crystal & space group & functional & theoretical E$_{gap}$ [eV] & experimental value \\
\hline
SnZrS3Se & Cm & HSE06+D3(BJ) & 0.56 & - \\
Hf$_{2}$NbAu & P4/mmm & DFT-HSE06 & 0.00 & - \\
Cd$_{4}$Al$_{2}$AsPN$_{8}$ & Pm & DFT-PBEsol & 0.92 & - \\
Sr$_{2}$FeO$_{2}$F$_{2}$ & I4/mmm & MS-B86bl & 0.00 & - \\
NaIrSe2 & R-3m & HISS+SOC & 2.31 & - \\
Ir$_{4}$PdAuZn$_{6}$ & I4/mmm & DFT-HSE06 & 0.00 & - \\
calcium silicon nitride & I$\bar{4}$2d & LAK & 4.73 & CaSiN2 (orthorhombic, Pbca): optical gap = 4.16 eV (approximate value, diffuse reflection spectrum) \\
Nb$_{2}$TiNi & P4mm & HSEsol & 0.00 & - \\